Calculations on the jump of one host Ni atom into a neighboring Ni vacancy in Ni3Si in Pm-3m (2.45 Å jump with fractional vector 0.5, 0, 0.5) with r2SCAN + a wind-force scattering model (remark: this method missed its lab check; may be far off, as the crystal has few carriers; rough, as the atom's moment jumps along the path; rough, as its electronic state may switch along the path; not relaxed in its magnetic state; the calculated sign isn't robust; its sign is often wrong in transition metals) yield a K (= Z*w·ρ, j ∥ jump direction, negative along the electron flow) of -27 μΩ cm.